1. single copper atom on the (0001) face of hafnium: GGA-PBEsol shortest distance to an Hf atom at the most stable adsorption site 2.64 Å, had at the global-minimum site (zero at the clean surface's outermost atom) 1.89 Å, absolute Hirshfeld spin moment of the adatom at its most stable site 0.00 μ_B, hcp-site energy referenced to the fcc site 0.039 eV